{"formula": "Al3AsSb2", "sg": "No. 156", "case": "+3% isotropic strain within the (11-20) plane", "xc": "DFT (PBE)", "energy relative to the unstrained cell [meV/atom]": 17.12, "mean in-plane stress, positive in tension [GPa]": 3.119}